Simulation summary

We ran ωB97M-V//r2SCAN+rVV10 on the reaction Ge-H* + SiH3(NiPr2) → Ge-NiPr2* + SiH4 (ligand's swap with surface hydrogen) on dimerized Ge(100)-(2×1), θ(H) = 1 ML, one H on every dimer atom (A = 1.28 nm² per surface cell) (remark: not checked against measurements) and found that its E$_{a}$ from the adsorbed state is 1.82 eV, its TS energy vs. separated reactants is 1.23 eV, its reverse activation barrier measured from the adsorbed final state is 1.09 eV and its overall reaction barrier, maximum energy rise from any state to a subsequent state, including product desorption is 1.82 eV.
When the etch step (*Si)2(*SiH)Si(NH2) + HF(g) + H2O(g) → (*Si)(*SiH)SiF(NH2) + *SiH + H2O(g) (HF breaking the Si-Si back bond, with H2O as the proton's relay) on Si(100)-(2×1) surface with one NH$_{2}$ and one H per dimer (all NH$_{2}$ on the same side of the dimer row) (simulation cell of 1.18 nm²) is calculated with HSE06-D3(BJ)//r2SCAN+rVV10 (remark: r2SCAN+rVV10 missed its lab check on barriers), the E$_{a}$ (from the adsorbed state) is 2.35 eV.
When the etch step (*N)2(*NH)SiH + HF(g) + NH3(g) → (*N)2SiHF···*NH2 + NH3(g) (HF adding across the Si-N back bond (to *NH), with NH3 as the proton's relay) on β-Si$_{3}$N$_{4}$(0001) surface with 6.0 Si-H and 6.0 NH groups per nm² (simulation cell of 1.50 nm²) is calculated with HSE06-D3(BJ)//r2SCAN+rVV10 with a CCSD(T) cluster correction (remark: r2SCAN+rVV10 missed its lab check on barriers), the E$_{a}$ (from the adsorbed state) is 1.21 eV, the E$_{TS}$ (relative to separated reactants) is 0.22 eV, the E(TS) − E(adsorbed products) is 0.28 eV and the effective barrier (largest energy rise from an earlier to a later state along the pathway, including desorption) is 1.21 eV.
We ran RPBE//r2SCAN+rVV10 on the etch step (*O)2Si(OH)2 + HF(g) + HF(g) → (*O)SiF(OH)2 + *OH + HF(g) (HF breaking the Si-O back bond, with a second HF as the proton's relay) on amorphous SiO2 with 4.1 OH per nm² (at a site where one Si atom starts bonded to O at 1.60, O at 1.63, O at 1.64, O at 1.64 Å, 1.45 nm² cell) (remark: r2SCAN+rVV10 missed its lab check on barriers; a higher saddle may lie on the way; one patch of a glass that a learned potential made; one site of one small amorphous model; the surface is metastable, as it has a lower form) and found that its E$_{a}$ from the adsorbed state is 1.44 eV, its E$_{TS}$ relative to the separated reactants is 0.88 eV and its reverse reaction barrier with the products still adsorbed is 1.32 eV.